* orthorhombic Rb₂CuBr₃ (space group Pnma): r²SCAN+rVV10 electrons per atom (filled shells, Rb 4p) 6.0, band centre from the valence band top (filled shells, Rb 4p) -10.83 eV, electrons per atom (filled shells, Cu 3d) 9.9, band centre from the valence band top (filled shells, Cu 3d) -0.62 eV, electrons per atom (filled shells, Br 4p) 5.7, band centre from the valence band top (filled shells, Br 4p) -3.07 eV
* MnFeAl2 (space group I4/mmm): DFT (r2SCAN) colour CIELAB (L*) 78, colour CIELAB (a*) 0.00, colour CIELAB (b*) 3, colour CIELAB (C*) 3